Computed values

* monoclinic iridium pernitride (space group #14), Hf_{Ir} center, 1 in 16: MACE-MPA-0 (machine-learned potential) (remark: doubtful) ΔE_sub -4.24 eV
* WTiSi3C5 (space group P3m1), N substituting for C (next to 1 Si and 3 Ti), 1 in 20: r2SCAN (remark: doubtful: the cells may differ in a second way, such as a distortion that only some of them made, so their differences needn't come from the stated change) ΔE_sub -2.57 eV
* monoclinic Ga6InSb7 (space group #8), In_{Ga}^× center (site 5 of 6), 42-atom cell, from the pure elements: r2SCAN formation energy 0.06 eV
* Ti2V5W5 (space group P3m1): WC density of states N(E) averaged over approximately EF ± 0.4 eV 1.209 states/eV per atom
* tetragonal Ga2Ni5Pt (space group #139), V_{Ni}^× center (next to 4 Ga, 6 Ni and 2 Pt), 32-atom cell, from the pure elements: r2SCAN formation energy 1.36 eV
* tetragonal Pb2Lu (space group #139), (100) slab, 5.8 Å film: r2SCAN density of states N(E) averaged over approximately EF ± 0.2 eV 0.953 states/eV per atom
* rhombohedral FeCr3 (space group #166), (0001) slab, 5.6 Å film: PBEsol (remark: doubtful) net magnetic moment μ 0.50 Bohr magnetons per atom
* monoclinic H2Cd2SO6 (space group #15): r2SCAN lattice parameter a 11.60 angstrom, lattice parameter b 7.753 angstrom, c-axis lattice parameter 6.486 angstrom
* PbSn2S3 (space group P-1), neutral Sn-on-Pb antisite, 36-atom cell, from the pure elements: HSE06 (remark: doubtful: it includes the strain energy of another functional's geometry) formation energy 0.12 eV
* FeRh2Pt9 (space group P4/mmm), Mn substituting for Fe, 1 in 4: r2SCAN ΔE_sub -0.83 eV
* MgZr2N3 (space group Pnma), (001) surface, 9.5 Å film: HSEsol computed bandgap 0.00 eV
* tetragonal Zn7CuBa2 (space group #115): PET-MAD-S 1.6 (machine-learned potential) (remark: doubtful: it relaxed to a cell whose proportions differ from the given one's by over 8%) E_form -0.19 eV atom⁻¹